| Crystal | Space group | System | Theory | Computed band gap [eV] | experimental value |
|---|---|---|---|---|---|
| RbNaPdSb2 | Cmcm, No. 63 | - | r2SCAN+rVV10 | 0.00 | - |
| Hf4Zr6Ga3Sb3 | P-62m | - | r2SCAN | 0.00 | - |
| CaNiF6 | R-3, No. 148 | - | HSE06 | 4.38 | - |
| AgHg2GaS4 | Pmn2_1, No. 31 | - | HSE06 | 1.30 | - |
| Sn5O6 | P2_1/c, No. 14 | - | G0W0 with spin-orbit coupling | 2.62 | - |
| cubic perovskite RbPaO3 | - | - | r2SCAN | 3.38 | - |
| KSi2P3 | C2/c, No. 15 | - | r2SCAN | 1.23 | - |
| Ca8In16O31Se | R3m | - | r2SCANh | 2.81 | - |
| Sb(BF4)F4 | P2_1/c, No. 14 | - | HSE06 | 6.81 | - |
| rhombohedral perovskite LaAlO3 | - | - | HSE06 | 5.28 | band gap 5.6 eV (perovskite) |
| MgIn2GeN4 | Pc, No. 7 | - | HSE06 | 2.12 | - |
| LiIrO3 | Cmcm, No. 63 | no spin | r2SCAN | 0.00 | - |
| AgMgF3 | R-3c, No. 167 | - | HSE06 | 4.28 | - |
| KCu3Te2 | C2/m, No. 12 | - | HSE06 | 1.36 | - |
| PbLa2Te4 | I-42d | - | HSE06 | 1.79 | - |
| ordered Ge0.25Si0.75 | P-4m2, No. 115 | - | r2SCAN | 0.55 | - |